First-principles data

When cyclo-CH₂CH₂CH₂CHCH_ads at the Mo(111) surface is calculated with optB88-vdW//rev-vdW-DF2 (remark: the same calculation in rev-vdW-DF2 missed its lab check on binding energies), the G_ads (harmonic), 10 Pa, 200 °C is -0.33 eV, the G_ads (harmonic), 10 Pa, 300 °C is -0.05 eV and the G_ads (harmonic), 10 Pa, 400 °C is 0.23 eV.
We ran r2SCAN+rVV10//rev-vdW-DF2 on SiO on Ru(101̄5) (remark: the same calculation in rev-vdW-DF2 missed its lab check on binding energies) and found that its G_ads (harmonic), 10 Pa, 200 °C is -3.57 eV, its G_ads (harmonic), 10 Pa, 300 °C is -3.32 eV and its G_ads (harmonic), 10 Pa, 400 °C is -3.07 eV.
When HBr on tetragonal MoSi₂(112) with Si termination is calculated with optB88-vdW//rev-vdW-DF2 (remark: the same calculation in rev-vdW-DF2 missed its lab check on binding energies), the G_ads (harmonic), 10 Pa, 200 °C is 0.67 eV, the G_ads (harmonic), 10 Pa, 300 °C is 0.87 eV and the G_ads (harmonic), 10 Pa, 400 °C is 1.07 eV.